Computed values

According to r²SCAN+U, a (10-17) slab of hematite (ferric oxide) has a surface energy per unit area of 1.51 J m⁻². In experiments on Fe2O3 (haematite, R-3c), the mean surface energy is 1.357 J/m² (surface free energy in vacuo).

At the r²SCAN+rVV10 level, the Sr4As2O(1 0 3) surface [No. 139] shows a surface energy per unit area of 0.86 J m⁻².

According to r²SCAN+rVV10, GaAuTeSe [No. 9] has a theoretical density of 7.41 g/cm³, an energy relative to competing phases of 83 meV per atom and a cohesive energy E_c of 3.32 eV atom⁻¹.

At the PBEsol level, the (310) surface of Mg2VRh5B2 [P4/mbm] shows a surface energy per unit area of 2.33 J m⁻².

At the AMSET without the carriers' screening of phonons (r²SCAN's bands fitted to HSE06's, with spin-orbit coupling) level, Zn2SiSe4 [No. 121] shows a fraction of hole scattering due to polar phonons in the pure crystal at 600 K of 92 %, a thermoelectric power factor (PF) anisotropy ratio, best/worst axis, with hole doping optimized for the best axis (AMSET, T = 600 K) of 1.5, a (S²σ)_max for hole doping along the highest-PF axis (AMSET, T = 600 K) of 18.6 μW/(cm K²), a hole conductivity σ_p from AMSET (10¹⁹ holes/cm³, 600 K) of 7 S/cm and an AMSET carrier mobility at a p-type doping level of 10¹⁹ cm⁻³ and T = 600 K of 4 cm² V⁻¹ s⁻¹.

At the r²SCAN+rVV10, for the best-conducting or the mean polarisation level, BiSrSb [No. 11] (remark: above a zero of ε1 at 0.20 eV that is too damped to count) shows a lowest plasmon energy for the most conductive or the average polarisation of 12.87 eV.

According to Boltzmann equation in r²SCAN+U, NiAsO3 [No. 1] (remark: without scattering by spins) has a ratio of κ_ph along the most conductive direction to that along the least conductive (300 K, Boltzmann equation, r²SCAN+U) of 2.26, a lattice thermal conductivity along the least conductive direction at 300 K (BTE, r2SCAN+U) of 4.02 W m-1 K-1 and an average lattice thermal conductivity at 300 K from the Boltzmann transport equation with r2SCAN+U of 6.56 W m-1 K-1.

At the r2SCAN level, ZnSb4O9 [No. 13] shows a theoretical density of 6.24 g/cm³, an energy relative to competing phases of 97 meV per atom and a cohesive energy E_c of 4.09 eV atom⁻¹.